| Crystal | System | Method | ⁹Be hyperfine tensor principal value of least absolute size [MHz] | ⁹Be hyperfine eigenvalue with the intermediate magnitude [MHz] | Largest-magnitude principal ⁹Be hyperfine value [MHz] |
|---|---|---|---|---|---|
| cubic diamond (C) | complex of a substitutional Be dopant and a substitutional Al dopant, charge 0, spin 1/2, about Cs symmetry, nucleus: Be with 6 C at 1.63 to 1.89 Å and 1 Al at 1.94 Å, part of the defect, 3.4 Å from the atom with the most spin | HSE06 | 0.08 | 0.78 | 1.21 |